Q: What does DFT-r2SCAN give for Fe5Ni4 (I4/mmm)?
A: The number of electrons in occupied 3d states per Fe atom is 6.7, the normalized first moment of the occupied Fe 3d projected density of states about EF is -3.04 eV, the number of electrons in occupied 3d states per Ni atom is 8.8 and the normalized first moment of the occupied Ni 3d projected density of states about EF is -2.32 eV.

Task: estimate the DFT-r2SCAN result for Li4SnP6O18 (P1, triclinic).
Answer: mean Bader charge on lithium atoms 0.92 e, mean Bader charge on tin atoms 1.61 e, mean Bader charge on phosphorus atoms 3.85 e and mean Bader charge on oxygen atoms -1.58 e

Task: estimate the DFT-r2SCAN result for KTa(AsO4)2 (C2/m, monoclinic).
Answer: Vzz(K) -1.86 ×10²¹ V/m², ηQ(K) 0.19, K quadrupolar coupling constant CQ (absolute value) 2.71 MHz, highest ν_NQR(K) 1.36 MHz, Vzz(Ta) -9.13 ×10²¹ V/m² and ηQ(Ta) 0.80

Task: estimate the r2SCAN+rVV10 result for CuAuIn2Se4 (I-42m, tetragonal).
Answer: volume 26 Å³ per atom